DFT results

| Compound | Symmetry | Functional | ΔHf [eV atom⁻¹] | measured |
|---|---|---|---|---|
| AgInSe2 | P3m1 | MACE-MPA-0 (machine-learned potential) | -0.4 | AgInSe2 (I-42d): formation enthalpy = -241.8 kJ/mol |
| RuSi2 | Fm-3m | GGA-PBEsol | -0.3 | RuSi2 (phase not stated): formation enthalpy = -16 kcal/mol, or -0.231 eV/atom (298 K) |
| SrAl2ZrO6 | P4/mmm | r2SCAN+rVV10 | -3.3 | - |
| CdSn2O3 | P2_1/m | GGA-PBE | -1.1 | - |